Computed values

[r²SCAN+SOC] trigonal InGa5As6 (P3m1) (remark: doubtful: it includes the strain energy of another functional's geometry): E_form = -0.42 eV per atom
[GGA-PBEsol] LuMn2O6 (P-31m): E_form = -2.20 eV per atom
[r²SCAN+SOC] hexagonal ordered Mo0.5W0.5N (P-6m2): E_form = 0.02 eV per atom
[r²SCAN+rVV10] TlIn4Cl2Br3 (C2/m): E_form = -0.91 eV per atom
[r²SCAN] HfTiNS (R3m): E_form = -1.69 eV per atom
[RPA@r²SCAN] tetragonal TiTaWAl (P4mm): E_form = -0.21 eV per atom
[SevenNet-0 (machine-learned potential)] Sc4Se4TeS (C2/m): E_form = -1.64 eV per atom
[GGA-PBEsol] rhombohedral Ga3Al2As2Sb3 (R3m): E_form = -0.21 eV per atom
[OFR2] tetragonal NbSn2 (I4/mcm): E_form = -0.11 eV per atom
[MS-PBEl] Ta2Pd (P4/nmm): E_form = -0.28 eV per atom
[SevenNet-l3i5 (machine-learned potential)] tetragonal AgZnAsS4 (I-4): E_form = -0.24 eV per atom
[MACE-MPA-0 (machine-learned potential)] rhombohedral Pt3In4 (R-3m): E_form = -0.46 eV per atom
[PET-MAD-S 1.6 (machine-learned potential)] orthorhombic ordered MoAs0.5P0.5 (Pmn21): E_form = -0.43 eV per atom
[optB88-vdW] La2Ag2SiAl (P3m1) (remark: doubtful: it includes the strain energy of another functional's geometry): E_form = -0.43 eV per atom
[r²SCAN+rVV10] MoWSe2Te2 (P-6m2): E_form = -0.43 eV per atom
[rSCAN] cubic MgRhPdZn (F-43m): E_form = -0.61 eV per atom